Simulation summary

Calculations on nitrogen substituting for oxygen in amorphous indium gallium zinc oxide (In:Ga:Zn = 1:4:1) (mean over 5 sites with 3 Ga around the defect's anion, Fermi level at the conduction band minimum, against ½N2 and ½O2) with hybrid DFT (HSE06) (remark: a learned potential made the glass; not checked against measurements, and a related check on crystals missed; a single hole may be bound too weakly) yield a formation energy in charge state 0 of 4.67 eV.

Calculations on CCO adsorbed on Co(0001) with rev-vdW-DF2 (remark: this method missed its lab check) yield a reaction energy to form it from the gases CH4, H2O and H2 of 2.98 eV.

Calculations on molecular O2 at an interstitial site in a-InGaZnO4 with a reduced density of 5.24 g/cm³ (site adjoining a void, optimized at q = 0 to O2 of spin multiplicity 3, one O with no M–O bond, the other with a 2.40 Å bond to Zn, ε_F at the CBM, chemical potential set by O2 gas) with DFT (r2SCAN) (remark: a learned potential made the glass; not checked against measurements, and a related check on crystals missed; without dispersion; one site in one model) yield a formation energy in charge state 0 of -0.16 eV, a formation energy in charge state -1 of -0.45 eV and a formation energy in charge state -2 of -0.54 eV.

Calculations on CH2CHC adsorbed on the Ni/Si-terminated NiSi(111) surface with RPBE//rev-vdW-DF2 (remark: the same calculation in rev-vdW-DF2 missed its lab check) yield a formation energy w.r.t. CH4(g) + H2(g) of 3.98 eV.

With DFT (r2SCAN), we obtain for nitrogen substituting for oxygen in amorphous indium gallium zinc oxide (In:Ga:Zn = 1:3:2) (O position, pre-defect bond distances (Å): 1.85 (Ga), 2.06 (In), 2.12 (In), 2.47 (Zn), E_C − E_F = 0, ref. ½N2 and ½O2) (remark: a learned potential made the glass; not checked against measurements, and a related check on crystals missed; one site in one model) a formation energy in charge state +1 of 6.12 eV and a formation energy in charge state -1 of 3.89 eV.

Calculations on Cl interstitial in an amorphous In-Ga mixed oxide (In:Ga = 3:1 by moles of metal) (vs. ½Cl2, Fermi level set to the CB edge, relaxed site structure for q = -1: twofold-coordinated chloride, r(Cl–In) = 2.56 Å and 2.63 Å) with HISS (remark: a learned potential made the glass; not checked against measurements; one site in one model) yield a formation energy in charge state -1 of -0.46 eV.

With RPBE//rev-vdW-DF2, we obtain for Rh(PF3)2/Rh(111) (remark: the same calculation in rev-vdW-DF2 missed its lab check) a formation energy referenced to solid Rh and gas-phase HF, PH3 and H2 of -3.12 eV.

Calculations on C2/Ru(0001) with RPBE//rev-vdW-DF2 (remark: the same calculation in rev-vdW-DF2 missed its lab check) yield a formation energy w.r.t. CH4(g) + H2(g) of 3.60 eV.

With hybrid DFT (HSE06), we obtain for nitrogen substituting for oxygen in amorphous indium gallium zinc oxide (In:Ga:Zn = 4:2:3) (fourfold O site in the pristine host with Zn at 2.08 Å and In at 2.11, 2.18 and 2.21 Å, E_F = E_C, ½N2 and ½O2 as references) (remark: a learned potential made the glass; not checked against measurements, and a related check on crystals missed; one site in one model) a formation energy in charge state +1 of 5.79 eV and a formation energy in charge state -1 of 4.30 eV.

Calculations on SiCl2F adsorbate on Mo5Si3(110), Si-terminated with rev-vdW-DF2 (remark: this method missed its lab check) yield a formation energy relative to HF(g), SiH4(g), HCl(g) and H2(g) of -3.92 eV.

With DFT (r2SCAN), we obtain for substitutional F on the O site in amorphous In-Zn-O (In:Zn = 2:1) (O site with original O–In bond lengths of 2.13, 2.17, 2.18 and 2.24 Å, E_F at the CBM, referenced to ½F2 and ½O2) (remark: a learned potential made the glass; not checked against measurements; one site in one model) a formation energy in charge state +1 of -1.81 eV.

Calculations on CHCCH/Cu(111) with optB88-vdW//rev-vdW-DF2 (remark: the same calculation in rev-vdW-DF2 missed its lab check) yield a formation energy w.r.t. CH4(g) + H2(g) of 5.24 eV.

With RPBE//rev-vdW-DF2, we obtain for N* on Ir(111) with 3.9 pre-adsorbed NH* per nm² (simulation cell of 1.03 nm² in the surface plane) (remark: the same calculation in rev-vdW-DF2 missed its lab check on clean surfaces; the layer rearranges into a lower form than its reference; the search may have missed a lower arrangement of the layer) a formation energy w.r.t. NH3(g) + H2(g) of 1.17 eV and a weakening of adsorption relative to the clean surface (positive if weaker) of 0.26 eV.

Calculations on Ni(CH3CH(CH3)NC(CH3)NC(CH3)CH3)(iPr-amd) adsorbed on Ni-terminated δ-Ni2Si(100) (axes b < a < c) (iPr-amd: N,N'-diisopropylacetamidinate) with RPBE//rev-vdW-DF2 (remark: the same calculation in rev-vdW-DF2 missed its lab check; some starts fell apart, so it may be short-lived) yield a formation energy referenced to solid Ni and gas-phase CH4, NH3 and H2 of 18.52 eV.

With hybrid DFT (HSE06), we obtain for an O vacancy holding one H in amorphous In-Ga-Zn oxide (In:Ga:Zn = 3:2:1) (mean over sites, Fermi level at the conduction band minimum, against ½O2 and ½H2) (remark: a learned potential made the glass; not checked against measurements; some of its traps are shallow in r2SCAN, and may ionise in a larger cell) a formation energy in charge state -1 of 4.56 eV.

Calculations on oxygen vacancy in amorphous In2O3 (site average, E_F at the conduction-band edge, referenced to ½O2) with DD-PBE0 (remark: a learned potential made the glass; not checked against measurements) yield a formation energy in charge state +2 of 2.44 eV.

Calculations on a single O2 molecule in an interstitial position in amorphous 1:1 Ga-Zn oxide (site adjoining a void, optimized at q = 0 to O2 of spin multiplicity 3, one O with no M–O bond, the other with a 2.39 Å bond to Zn, ε_F at the CBM, chemical potential set by O2 gas) with DFT (r2SCAN) (remark: a learned potential made the glass; not checked against measurements, and a related check on crystals missed; without dispersion; one site in one model) yield a formation energy in charge state 0 of 1.05 eV, a formation energy in charge state -1 of 0.29 eV and a formation energy in charge state -2 of -0.61 eV.

With r2SCAN+rVV10//rev-vdW-DF2, we obtain for BHOH/W(110) (remark: the same calculation in rev-vdW-DF2 missed its lab check) a reaction energy to form it from the gases BH3, H2O and H2 of -3.41 eV.

Calculations on CHCC adsorbed on Si-terminated PtSi(011) (axes b < a < c) with rev-vdW-DF2 (remark: this method missed its lab check) yield a formation energy w.r.t. CH4(g) + H2(g) of 5.53 eV.

Calculations on oxygen interstitial defect in amorphous In-Ga-Zn oxide of metal composition In:Ga:Zn = 1:1:2 (at a site where it rests at charge 0 as a peroxide ion, with O bonded to Ga at 1.90 Å, In at 2.47 Å, and O bonded to Ga at 1.89 Å, Zn at 2.03 Å, Fermi level at the conduction band minimum, against ½O2) with DFT (r2SCAN) (remark: a learned potential made the glass; not checked against measurements, and a related check on crystals missed; a single hole may be bound too weakly; one site in one model; a lower form of another sort isn't counted) yield a formation energy in charge state -1 of 0.74 eV.

Calculations on Ti(N(CH3)2)2(NH)Cl adsorbed on N/Ti-terminated TiN(100) with RPBE//rev-vdW-DF2 (remark: the same calculation in rev-vdW-DF2 missed its lab check) yield a formation energy referenced to solid Ti and gas-phase CH4, NH3, HCl and H2 of 1.42 eV.

With HSE06 (relaxed in HSE06), we obtain for self-trapped holes (a peroxide at charge +2) in amorphous In-Ga-Zn oxide (In:Ga:Zn = 2:3:1) (on atoms within a few Å of an O site at the top of the valence band, originally bonded to Ga at 1.80 Å, Ga at 1.90 Å, Ga at 2.01 Å, Fermi level at the conduction band minimum, against the perfect film) (remark: a learned potential made the glass; not checked against measurements, and a related check on crystals missed; one site in one model) a formation energy in charge state +2 of 4.08 eV.

Calculations on N on O's site in amorphous In-Ga-Zn oxide (In:Ga:Zn = 2:1:1) (at an O site originally bonded to Zn at 1.91 Å, Zn at 1.95 Å, In at 2.18 Å, In at 2.28 Å, Fermi level at the conduction band minimum, against ½N2 and ½O2) with hybrid DFT (HSE06) (remark: a learned potential made the glass; not checked against measurements, and a related check on crystals missed; a single hole may be bound too weakly; one site in one model) yield a formation energy in charge state 0 of 4.77 eV.

Calculations on MoNCl(ads) on β-Mo2N(001) (Mo/N-term.) with r2SCAN+rVV10//rev-vdW-DF2 (remark: the same calculation in rev-vdW-DF2 missed its lab check) yield a formation energy referenced to solid Mo and gas-phase HCl, NH3 and H2 of -1.30 eV.